Within DFT-PBEsol, the band of the O-H stretch of hydrogen-bonded OH bonded to Ga and In (the lower in wavenumber of 2 such; one mode per cell) at the reacting site before the step O-H* + O-SiH2(NEt2)* → (O)2SiH2* + HNEt2 (earlier: SiH2(NEt2)2 binds at O-H and loses NEt2 as HNEt2) on amorphous InGaZnO4 with 6.9 OH per nm² (1.2 nm² cell) (remark: one small patch, and a learned potential made the glass) is found to have an average bond length for the stretching mode of 1.010 Å.
Si substituting for La paired with Ge substituting for La in hexagonal lanthanum oxide (space group P-3m1, No. 164) (charge -1, spin 1/2, about C1 symmetry, nucleus: Ge with 2 O at 1.91 to 1.95 Å, part of the defect and with the most spin) was studied in r2SCAN on HSE06 geometries (remark: this charge is never the stable one; the isotropic part lacks core polarization), where its ⁷³Ge Fermi contact hyperfine interaction equals 27.8 MHz and its b(⁷³Ge) (hyperfine tensor with A∥ = a + 2b) equals -27.0 MHz.
Within DFT-HSE06, Al substituting for Zr paired with Al substituting for Zr in ordered Hf0.5Zr0.5O2 (space group Pc, No. 7) (polar orthorhombic phase, Hf and Zr in alternate (001) planes, charge -1, spin 1/2, about C1 symmetry, nucleus: Hf with 7 O at 2.03 to 2.32 Å, 2.21 Å from the atom with the most spin) (remark: this charge is never the stable one; the isotropic part lacks core polarization) is found to have a Hf-177 isotropic HFCC of -11.7 MHz and a ¹⁷⁷Hf anisotropic hyperfine parameter b (A∥ = a + 2b) of -0.39 MHz.
Within harmonic transition-state theory on RPBE//rev-vdW-DF2, the step MoOF4* + Al* → MoOF3* + AlF* on Mo(110) with a preadsorbed Al coverage of 14.3 nm⁻² (cell cross-section 1.12 nm^2) (remark: an adsorbed state may be short-lived; it may split as it lands; the saddle has no imaginary mode on a rigid slab; may be too fast, as any rise to the separated fragments isn't counted) is found to have a base-10 logarithm of the per-site forward rate constant in s⁻¹ at 200 °C and unit coverages of 6.5, a base-10 logarithm of the per-site forward rate constant in s⁻¹ at 300 °C and unit coverages of 7.6 and a base-10 logarithm of the per-site forward rate constant in s⁻¹ at 400 °C and unit coverages of 8.4.
a bilayer of α-In2Se3-type In2S3 (fourfold side up) on α-In2Se3-type In2S3 (fourfold side down) sliding from AbBcA BaCcB to AbBcA CbAaC stacking (strain: +4% biaxial, stacking order: bottom → top, anions: uppercase) was studied in DFT (LDA) (remark: not checked against measurements), where its in-plane lattice parameter a constrained to the monolayer value with the stated strain applied equals 3.977 Å, its change in the vacuum-to-vacuum electric potential difference, top minus bottom equals 9.3 mV, its switchable vertical polarization in 2D (half the absolute difference in areal dipole density between the two states) equals 0.041 pC/m, its ideal interlayer shear strength equals 527 MPa, its second-order 2D elastic constant C11 of a single sheet equals 64.5 N/m and its second-order 2D elastic constant C12 of a single sheet equals 23.3 N/m.
Within DFT-r2SCAN, N3Ta4 (space group I4/mmm, No. 139) is found to have a ⟨q_Bader⟩ (Ta) of 1.38 e and a ⟨q_Bader⟩ (N) of -1.84 e.
Within rev-vdW-DF2, the reaction Ni(CH3CH(CH3)NC(CH3)NC(CH3)CH3)(iPr-amd)* → Ni(iPr-amd)* + CH3CH(CH3)NC(CH3)NC(CH3)CH3* on Al-terminated Ni2Al3(10-11) (iPr-amd: N,N'-diisopropylacetamidinate) (remark: this method puts whole depositions too far uphill) is found to have a surface reaction energy ΔE, each adsorbate in its own cell of -1.33 eV.
Within RPBE//rev-vdW-DF2, N2H4(ads) → NH2NH(ads) + H(ads) on Ru(10-15) with 2.2 nm⁻² of preadsorbed trimethylenemethane (1.35 nm² cell, tmm: trimethylenemethane) (remark: the layer has a lower arrangement that the search missed; counts from the reactant's rearranged layer; the search may have missed a lower arrangement of the layer) is found to have a change in transition-state energy from the clean surface, with both energies relative to the gas of 0.15 eV.
O on N's site with added H near the interface of Al2O3 on GaN(0001) (0.9 Å into the GaN from interface 1, the Ga face, (0001), of GaN against Al2O3) was studied in DFT-HSE06 (remark: one site in one model; not checked against measurements), where its reaction energy ΔE of passivation by atom exchange with H2 molecules, for a Fermi level in the middle of the GaN band gap (ΔE < 0 if exothermic) equals -0.01 eV.
An O atom (bonded to 1 In and 4 Zn; 3.11 Å from the defect) at an O vacancy with one H 3.9 Å away (charge -1; as H on metal; the missing O was bonded to 1 In and 3 Zn; the metals nearest to the vacant site are Zn at 1.5 Å, Zn at 1.7 Å, Zn at 1.8 Å, Zn at 2.6 Å and Zn at 2.9 Å) in amorphous In-Zn-O with In:Zn = 1:3 was studied in LAK on r2SCAN geometries (remark: such values missed their lab check; a learned potential made the glass; metals trap two of the electrons, and in HSE06 such forms are almost never as stable as charge +1), where its ¹⁷O C_Q equals 2.09 MHz.
An O atom (bonded to 2 Ga and 2 Zn; to 2 Ga and 1 Zn without the defect; 2.35 Å from the defect) at an O vacancy (charge 0; the missing O was bonded to 1 Ga and 3 Zn; nearest metals Zn at 1.6 Å, Ga at 1.6 Å, Zn at 2.4 Å, Zn at 2.4 Å and Ga at 3.2 Å) in amorphous Ga-Zn-O with Ga:Zn = 1:5 was studied in HSE06 on r2SCAN geometries (remark: such values missed their lab check; a learned potential made the glass), where its ¹⁷O C_Q equals -3.52 MHz.
Within PBE0-D3(BJ)/SMD//B3LYP-D4, the cleavage of the Si–N bond of the silicon nitride cluster model SiF3-NHSiH3 by H3PO4 in aqueous solution (6 additional explicit water molecules, 1 M etchant, associative mechanism) (remark: this method missed its lab check; the change with temperature is unreliable; ωB97M-V's Si-N barriers are far below those from measured etch rates) is found to have a decadic logarithm of the Eyring–Polanyi rate per bond in s⁻¹ at 80 °C with etchant at 1 mol dm⁻³ of 5.7 and a decadic logarithm of the Eyring–Polanyi rate per bond in s⁻¹ at 160 °C with etchant at 1 mol dm⁻³ of 5.3.